DFT results

hybrid DFT (HSE06) gives germanium replacing aluminum in wurtzite aluminium nitride [No. 186] (μ$_{tot}$(q = 0) = 1 μB, μ$_{tot}$(q = -1) = 0 μB) (remark: one charge is never the lowest (negative U); such values missed their lab check) an E$_{rel}$ (q = 0, from the q = -1 geometry) of 1.40 eV and an E$_{rel}$ (q = -1, from the q = 0 geometry) of 1.69 eV.
hybrid DFT (HSE06) predicts that osmium replacing hafnium in monoclinic hafnium dioxide (μ$_{tot}$(q = -2) = 0 μB, μ$_{tot}$(q = -3) = 1 μB) (remark: a lower electronic state was found; one charge is never the lowest (negative U); such values missed their lab check) has an E$_{rel}$ (q = -2, from the q = -3 geometry) of 2.17 eV.
hybrid DFT (HSE06) predicts that a silicon interstitial in low quartz (silicon(IV) oxide) (spin-polarized, total moment 0 μB at charge state +4 and 1 μB at charge state +3, not the lowest-energy structure but a metastable one at charge state +3) (remark: one charge is never the lowest (negative U); an unsure charge correction; such values missed their lab check) has an E$_{rel}$ (q = +4, from the q = +3 geometry) of 3.48 eV.
DD-r2SCAN gives gallium replacing hafnium in monoclinic ordered Hf$_{0.5}$Zr$_{0.5}$O$_{2}$ [No. 7] (μ$_{tot}$(q = -2) = 1 μB, μ$_{tot}$(q = -3) = 0 μB) (remark: one charge is never the lowest (negative U); the same atoms are lower as another defect; a lower electronic state was found; such values missed their lab check) an E$_{rel}$ (q = -2, from the q = -3 geometry) of 1.72 eV, an electron–phonon coupling strength (Huang–Rhys factor) in charge state -2, from the geometry of charge state -3 of 64, an effective phonon energy at charge -2, -2/-3 configuration coordinate of 24 meV, an E$_{rel}$ (q = -3, from the q = -2 geometry) of 1.05 eV, an electron–phonon coupling strength (Huang–Rhys factor) in charge state -3, from the geometry of charge state -2 of 40 and an effective phonon energy at charge -3, -2/-3 configuration coordinate of 21 meV.
DD-r2SCAN predicts that sulfur replacing nitrogen in beta-trisilicon tetranitride (nitrogen site having 3 silicon neighbours, mean distance 1.73 Å, excess of spin-up over spin-down worth 1 μB at charge 0 and 0 μB at charge -1) (remark: one charge is never the lowest (negative U); such values missed their lab check) has an E$_{rel}$ (q = 0, from the q = -1 geometry) of 1.32 eV, an electron–phonon coupling strength (Huang–Rhys factor) in charge state 0, from the geometry of charge state -1 of 28, an effective phonon energy at charge 0, 0/-1 configuration coordinate of 43 meV, an E$_{rel}$ (q = -1, from the q = 0 geometry) of 1.43 eV, an electron–phonon coupling strength (Huang–Rhys factor) in charge state -1, from the geometry of charge state 0 of 27 and an effective phonon energy at charge -1, 0/-1 configuration coordinate of 48 meV.
HISS predicts that substitutional rhenium in α-germanium (μ$_{tot}$(q = 0) = 1 μB, μ$_{tot}$(q = -1) = 0 μB) (remark: such values missed their lab check) has an E$_{rel}$ (q = 0, from the q = -1 geometry) of 0.05 eV, an electron–phonon coupling strength (Huang–Rhys factor) in charge state 0, from the geometry of charge state -1 of 2.4, an effective phonon energy at charge 0, 0/-1 configuration coordinate of 22 meV, an E$_{rel}$ (q = -1, from the q = 0 geometry) of 0.05 eV, an electron–phonon coupling strength (Huang–Rhys factor) in charge state -1, from the geometry of charge state 0 of 2.4 and an effective phonon energy at charge -1, 0/-1 configuration coordinate of 23 meV.
DFT (r2SCAN) gives sodium replacing gallium in hexagonal gallium mononitride (μ$_{tot}$(q = -1) = 1 μB, μ$_{tot}$(q = -2) = 0 μB) (remark: such values missed their lab check) an E$_{rel}$ (q = -1, from the q = -2 geometry) of 0.24 eV, an electron–phonon coupling strength (Huang–Rhys factor) in charge state -1, from the geometry of charge state -2 of 4.9, an effective phonon energy at charge -1, -1/-2 configuration coordinate of 29 meV, an E$_{rel}$ (q = -2, from the q = -1 geometry) of 0.39 eV, an electron–phonon coupling strength (Huang–Rhys factor) in charge state -2, from the geometry of charge state -1 of 7.9 and an effective phonon energy at charge -2, -1/-2 configuration coordinate of 40 meV.
HISS predicts that chlorine replacing carbon next to the carbon vacancy in 4H-carborundum (hexagonal–hexagonal C site pair, spin magnetic moment per defect of 0 μB at charge +1 and 1 μB at charge 0) (remark: such values missed their lab check) has an E$_{rel}$ (q = +1, from the q = 0 geometry) of 0.82 eV, an electron–phonon coupling strength (Huang–Rhys factor) in charge state +1, from the geometry of charge state 0 of 14, an effective phonon energy at charge +1, +1/0 configuration coordinate of 54 meV, an E$_{rel}$ (q = 0, from the q = +1 geometry) of 0.58 eV, an electron–phonon coupling strength (Huang–Rhys factor) in charge state 0, from the geometry of charge state +1 of 11 and an effective phonon energy at charge 0, +1/0 configuration coordinate of 50 meV.
DFT (r2SCAN) predicts that substitutional palladium next to the hydrogen interstitial in elemental silicon-I (μ$_{tot}$(q = +1) = 0 μB, μ$_{tot}$(q = 0) = 1 μB) (remark: such values missed their lab check) has an E$_{rel}$ (q = +1, from the q = 0 geometry) of 0.11 eV, an electron–phonon coupling strength (Huang–Rhys factor) in charge state +1, from the geometry of charge state 0 of 6.3, an effective phonon energy at charge +1, +1/0 configuration coordinate of 18 meV, an E$_{rel}$ (q = 0, from the q = +1 geometry) of 0.09 eV, an electron–phonon coupling strength (Huang–Rhys factor) in charge state 0, from the geometry of charge state +1 of 6.0 and an effective phonon energy at charge 0, +1/0 configuration coordinate of 15 meV.
DD-r2SCAN gives the zinc vacancy in zincite (zinc monoxide) (μ$_{tot}$(q = -1) = 1 μB, μ$_{tot}$(q = -2) = 0 μB) (remark: such values missed their lab check) an E$_{rel}$ (q = -1, from the q = -2 geometry) of 0.75 eV, an electron–phonon coupling strength (Huang–Rhys factor) in charge state -1, from the geometry of charge state -2 of 23, an effective phonon energy at charge -1, -1/-2 configuration coordinate of 27 meV, an E$_{rel}$ (q = -2, from the q = -1 geometry) of 0.98 eV, an electron–phonon coupling strength (Huang–Rhys factor) in charge state -2, from the geometry of charge state -1 of 26 and an effective phonon energy at charge -2, -1/-2 configuration coordinate of 33 meV.
HISS gives Te on O's site in β-Ga2O3 [C2/m] (on the O site with 3 Ga neighbours at a mean 1.91 Å, net spin 1 μB at charge +1 and 0 μB at charge 0) (remark: one charge is never the lowest (negative U); such values missed their lab check) an E$_{rel}$ (q = +1, from the q = 0 geometry) of 1.04 eV, an electron–phonon coupling strength (Huang–Rhys factor) in charge state +1, from the geometry of charge state 0 of 38, an effective phonon energy at charge +1, +1/0 configuration coordinate of 22 meV, an E$_{rel}$ (q = 0, from the q = +1 geometry) of 1.12 eV, an electron–phonon coupling strength (Huang–Rhys factor) in charge state 0, from the geometry of charge state +1 of 39 and an effective phonon energy at charge 0, +1/0 configuration coordinate of 23 meV.
hybrid DFT (HSE06) predicts that tungsten replacing indium in monoclinic indium gallium zinc oxide [No. 10] (ordered-cation cell, In site, coordination number 6 (O), d$_{avg}$ = 2.19 Å, M = 1 μB (q = +2), M = 2 μB (q = +1)) (remark: such values missed their lab check) has an E$_{rel}$ (q = +2, from the q = +1 geometry) of 0.93 eV, an electron–phonon coupling strength (Huang–Rhys factor) in charge state +2, from the geometry of charge state +1 of 20, an effective phonon energy at charge +2, +2/+1 configuration coordinate of 42 meV, an effective phonon energy at charge +1, +2/+1 configuration coordinate of 41 meV and a FWHM at 0 K of the luminescence from hole capture by a centre of charge +1 of 0.49 eV.
DD-r2SCAN predicts that interstitial Co in α-Al2O3 [R-3c] (net spin 0 μB at charge +3 and 1 μB at charge +2, in a metastable form at charge +2) (remark: a lower electronic state was found; such values missed their lab check) has an E$_{rel}$ (q = +3, from the q = +2 geometry) of 1.64 eV, an electron–phonon coupling strength (Huang–Rhys factor) in charge state +3, from the geometry of charge state +2 of 20, an effective phonon energy at charge +3, +3/+2 configuration coordinate of 77 meV, an E$_{rel}$ (q = +2, from the q = +3 geometry) of 1.75 eV, an electron–phonon coupling strength (Huang–Rhys factor) in charge state +2, from the geometry of charge state +3 of 21 and an effective phonon energy at charge +2, +3/+2 configuration coordinate of 77 meV.
DD-r2SCAN gives tin replacing zinc in zinc-blende ZnS [No. 216] (μ$_{tot}$(q = +2) = 0 μB, μ$_{tot}$(q = +1) = 1 μB) (remark: such values missed their lab check) an E$_{rel}$ (q = +2, from the q = +1 geometry) of 0.74 eV, an electron–phonon coupling strength (Huang–Rhys factor) in charge state +2, from the geometry of charge state +1 of 21, an effective phonon energy at charge +2, +2/+1 configuration coordinate of 35 meV, an E$_{rel}$ (q = +1, from the q = +2 geometry) of 0.78 eV, an electron–phonon coupling strength (Huang–Rhys factor) in charge state +1, from the geometry of charge state +2 of 24 and an effective phonon energy at charge +1, +2/+1 configuration coordinate of 32 meV.
DFT (r2SCAN) gives carbon replacing silicon next to the silicon vacancy in zinc-blende Si$_{0.5}$Ge$_{0.5}$ (ordered-alloy cell, N↑ − N↓ equivalent to 1 μB with defect charge +1 and 0 μB with defect charge 0) (remark: the same atoms are lower as another defect; the spin is unsure; may be a broken-symmetry spin state; one charge would lose its carrier to a band; such values missed their lab check) an E$_{rel}$ (q = +1, from the q = 0 geometry) of 0.06 eV, an electron–phonon coupling strength (Huang–Rhys factor) in charge state +1, from the geometry of charge state 0 of 7.3, an effective phonon energy at charge +1, +1/0 configuration coordinate of 8 meV, an E$_{rel}$ (q = 0, from the q = +1 geometry) of 0.07 eV, an electron–phonon coupling strength (Huang–Rhys factor) in charge state 0, from the geometry of charge state +1 of 10 and an effective phonon energy at charge 0, +1/0 configuration coordinate of 7 meV.
HISS gives titanium replacing gallium in zinc-blende gallium monoarsenide (μ$_{tot}$(q = +1) = 0 μB, μ$_{tot}$(q = 0) = 1 μB) (remark: such values missed their lab check) an E$_{rel}$ (q = +1, from the q = 0 geometry) of 0.16 eV, an electron–phonon coupling strength (Huang–Rhys factor) in charge state +1, from the geometry of charge state 0 of 7.0, an effective phonon energy at charge +1, +1/0 configuration coordinate of 22 meV, an E$_{rel}$ (q = 0, from the q = +1 geometry) of 0.16 eV, an electron–phonon coupling strength (Huang–Rhys factor) in charge state 0, from the geometry of charge state +1 of 7.1 and an effective phonon energy at charge 0, +1/0 configuration coordinate of 22 meV.